[rev-vdW-DF2] Mo5RuIrAl (Pmm2), neutral V_Ir, cell size N_atoms = 32: average DOS within approximately ±0.4 eV of the Fermi level = 0.754 states/eV per atom
[r2SCAN] V5MoFe2 (I4/mmm), Cr_Mo, on 1 of 4 sublattice sites: energy of substitution = 0.03 eV
[PBEsol] Fe6CoPt (I4/mmm): lattice constant a = 5.756 Å, unit-cell edge length c = 5.725 Å
[HSE06] La2Si2O7 (C2/m), (110) surface, 17.0 Å film: calculated smallest direct gap = 5.356 eV
[r2SCAN] Ag9ZnAl2 (P4/mmm), Pd_Ag (site 3 of 4), on 1 of 18 sublattice sites: average DOS within approximately ±0.4 eV of the Fermi level = 0.297 states/eV per atom
[PBEsol+DMFT] niobium gallium carbide MAX phase (P6_3/mmc), Se_C, on 1 of 8 sublattice sites: long-time d-shell moment in the paramagnet (maximum over sites) = 0.129 Bohr magnetons, instantaneous d-shell moment (maximum over sites) = 1.718 Bohr magnetons
[r2SCAN] Cd2HgSeTe2 (P3m1), neutral V_Cd (next to 4 Se), cell size N_atoms = 36: average displacement of first-nearest-neighbor atoms away from the defect site = -0.011 Å, max. displacement of host atoms = 0.199 Å
[PBEsol] RuIr4(110) (I4/m), 17.1 Å thick: calculated band-gap energy = 0.00 eV
[r2SCAN] La2PdGa (P4/mmm), (110) surface, 7.7 Å film (remark: doubtful): average DOS within approximately ±0.2 eV of the Fermi level = 0.824 states/eV per atom
[rVV10] MnPSe4 (C2/m), sheet, 2 monolayers: mean distance to the closest neighbouring atom = 2.471 Å, separation of the outermost nuclei along the surface normal = 8.802 Å, average layer-to-layer distance = 5.936 Å
[BEEF-vdW] NiAuIn4 (P4/mmm): calculated band-gap energy = 0.00 eV
[r2SCAN] MgSc2In (Pmmm), (110) surface, 5.2 Å film: surface energy σ = 1.15 J/m2